First-principles data

formula	space group	case	functional	E_strain [meV per atom]	uniaxial stress σ (positive in tension) [GPa]
Y2CoMnCSi2	Cm, no. 8	uniaxial [001] strain of -3%, laterally clamped	SevenNet-0 (machine-learned potential)	8.256	-5.622